{"formula": "Al", "sg": "P6/mmm", "xc": "DFT-r2SCAN", "lowest optical phonon frequency at Γ (imaginary shown as negative) [cm^-1]": -90.78}